We ran r2SCAN+rVV10//rev-vdW-DF2 on SiCl3CH3 adsorbed on the Co/Si-terminated CoSi2(110) surface (remark: the same calculation in rev-vdW-DF2 missed its lab check) and found that its binding energy to the surface (negative if bound) is -0.53 eV and its formation energy w.r.t. CH4(g) + SiH4(g) + HCl(g) + H2(g) is -3.02 eV.
When gaseous Ru(NH2)(hfac)(CO)2 (name: amidodicarbonyl(hexafluoroacetylacetonato)ruthenium) is calculated with binary-encounter-Bethe (BEB) theory on Hartree-Fock orbitals with an ωB97M-V threshold (remark: not checked against measurements), the total cross section for ionization by electron impact at 10 eV is 0.189 Å², the total cross section for ionization by electron impact at 12 eV is 0.609 Å², the total cross section for ionization by electron impact at 15 eV is 1.81 Å², the total cross section for ionization by electron impact at 20 eV is 4.76 Å², the total cross section for ionization by electron impact at 30 eV is 12.6 Å² and the total cross section for ionization by electron impact at 50 eV is 21.4 Å².
When the reaction O-H* + Si2Cl6 → O-Si(SiCl3)Cl2* + HCl (first ligand exchange; SiCl3 = trichlorosilyl) on hydroxylated monoclinic ZrO2(-111), with 2.3 terminal OH, 2.3 bridging OH and 2.3 H2O per nm² (1.33 nm² cell) is calculated with rev-vdW-DF2//r2SCAN+rVV10 (remark: not checked against measurements), the adsorption energy E_ads of the reactant (negative = exothermic) is -0.56 eV and the overall reaction energy at the most favourable site found (isolated reactants → isolated products) is -0.80 eV.
We ran RPBE on r2SCAN geometries on substitutional In on the Ta site in amorphous TaC (averaged over sites) (remark: not checked against measurements; a learned potential made the glass) and found that its substitution energy relative to bulk In and bulk Ta is 3.51 eV.
When an O atom (bonded to 2 Ga and 1 Zn at 1.85 to 1.94 Å) in amorphous Ga-Zn oxide (Ga:Zn = 1:1) (defect-free, quenched sample 4) is calculated with r2SCAN with semicore states (remark: such values missed their lab check; a learned potential made the glass), the ¹⁷O quadrupole coupling C_Q (eQV_zz/h) is 5.60 MHz.
We ran HISS on interstitial H near the interface of Al2O3 on Al0.25Ga0.75N(0001) (4.6 Å into the amorphous Al2O3 from interface 2, the N face, (000-1), of Al0.25Ga0.75N against Al2O3, bonded to 1 O at charge +1, bonded to 1 Al at charge -1) (remark: one site in one model; its depth differs with its charge; the same calculation in HSE06 missed its lab check) and found that its effective electron correlation energy, U_eff, of the defect in charge state 0 is -3.59 eV.
When the reaction O-H* + Ta(NMe2)5 → O-Ta(NMe2)4* + HNMe2 (first ligand exchange) on Ge(100)-(2×1):OH,H with one OH and one H per dimer and the OH groups aligned along one side of the row (A = 1.28 nm² per surface cell) is calculated with HSE06-D3(BJ)//r2SCAN+rVV10 with a ωB97M-V cluster correction (remark: r2SCAN+rVV10 missed its lab check on barriers), the surface reaction barrier from the adsorbed reactant, E_act is 0.15 eV, the energy of the transition state above the separated reactants is -1.00 eV, the energy barrier of the reverse surface reaction, from adsorbed products is 1.46 eV and the ΔE‡_overall, largest rise from any state to a subsequent one, desorption step included is 1.04 eV.
We ran r2SCAN on a threefold-coordinated Ga atom with one dangling bond and three N neighbours, near the interface between Si3N4 and GaN(1-100) (d = 0.6 Å into GaN, interface 1, EF at VBM of GaN, referenced to H2 molecules) (remark: one site in one model; not checked against measurements) and found that its formation energy in charge state +1, referenced to the H-passivated site is -1.74 eV, its formation energy in charge state 0, referenced to the H-passivated site is 0.70 eV and its formation energy in charge state -1, referenced to the H-passivated site is 3.71 eV.
When the gas-phase dissociation NbCl4(OiPr) → NbCl3(OiPr) + Cl is calculated with r2SCAN-D4//ωB97X-D3(BJ) (remark: not checked against measurements), the bond dissociation energy at 0 K is 3.46 eV.
When the gas-phase reaction Hf(CF3)(OMe)3 → Hf(OMe)3 + CF3 is calculated with a collision-limit estimate on r2SCAN-D4//PBE0-D3(BJ) (remark: not checked against measurements), the log10(k∞,max/s⁻¹) at 200 °C is -14.2, the log10(k∞,max/s⁻¹) at 300 °C is -8.3 and the log10(k∞,max/s⁻¹) at 400 °C is -4.1.
We ran r2SCAN+rVV10//rev-vdW-DF2 on the reaction SiH2Cl2* → SiH2Cl* + Cl* on Si-terminated C54-TiSi2(111) precovered with 3.9 (Cp) per nm² (in-plane cell area 1.82 nm²) (remark: the same calculation in rev-vdW-DF2 missed its lab check on clean surfaces' barriers; the layer has a lower arrangement that the search missed; the barrier may be too high, as the path starts above the reactants' lowest state; only an estimate, as no saddle converged; further bonds break past the saddle) and found that its barrier height from the adsorbed reactant to the transition state is 1.26 eV and its transition-state level on the energy profile, with the gas-phase reactant as zero is 0.89 eV.
When H interstitial in amorphous In-Sn-Zn-O (In:Sn:Zn = 3:1:2) is calculated with DD-PBE0 (remark: a learned potential made the glass; leaves out levels buried in the valence band), the standard deviation across sites of the occupied Kohn–Sham hydrogen level, in the -1 charge state is 0.16 eV.